First-principles data

| Crystal | Space group | Case | Theory | Remark | Mean Be–P distance over 3 neighbors of the defect Be atom in a 64-site cell with one k-point [Å] | Mean Si–P distance over 4 neighbors of the defect Si atom in a 64-site cell with one k-point [Å] |
|---|---|---|---|---|---|---|
| zinc-blende InP | F-43m | Be on In's site next to Si on In's site, charge 0, Cs symmetry | PBEsol at r²SCAN's lattice | further local modes may be missing; the cell may be too small | 2.257 | 2.333 |